Calculated properties

With r²SCAN on HSE06 geometries, we obtain for a W substitutional (W_Ge) in diamond-cubic Ge (space group Fd-3m) (at the measured lattice, charge -1, spin 1/2, about D2d symmetry, nucleus: Ge with 4 Ge at 2.45 Å, 6.18 Å from the atom with the most spin, mean of 8 alike) (remark: the isotropic part lacks core polarization) an isotropic ⁷³Ge hyperfine constant of 0.49 MHz and an anisotropic ⁷³Ge hyperfine coupling constant b (A∥ = a + 2b) of 0.07 MHz.